WC-type ZrSe (P-6m2); TM; theoretical band gap: 0.00 eV
Tl2ZrCl4I2 (C2/m); WC; theoretical band gap: 2.38 eV
Ga2BP3 (P3m1); B3LYP; theoretical band gap: 2.15 eV
Hf4AsGeN2 (P-6m2), on the lattice of Hf4AuGeN2; HSE06; theoretical band gap: 0.00 eV
AgH2N (P-421m); HSEsol; theoretical band gap: 1.22 eV
orthorhombic strontium zirconate (Pnma), +2% biaxial strain in the (001) plane; evGW0@r²SCAN; theoretical band gap: 5.46 eV
Cd2SeTe (I-42d), at 1.5 GPa; HSE06; theoretical band gap: 1.50 eV
Mg2WCu3 (P4/mmm); HSE06; theoretical band gap: 0.00 eV